Calculated properties

crystal & space group & case & theory & remark & calculated largest gap near EF [eV] & calculated occupied-unoccupied gap [eV] \\
\hline
Sb₄Te₃ & No. 166 & substitutional Y on the Sb site (Y_Sb) (6-fold site), 1 in 16 & TPSSh & doubtful & 0.252 & 0.252 \\